Simulation summary

Crystal, System, Theory, Remark, "A_iso(69Ga) of the atom with the highest spin population, q = +1 [MHz]"
vacant oxygen site near the boundary between amorphous Al₂O₃ and the (2̄01) face of β-phase Ga₂O₃, "site 1.1 Å inside β-Ga₂O₃, measured from interface 1, coordinated by 3 Ga", HSE06, one site in one model; this method missed its lab check, 805.0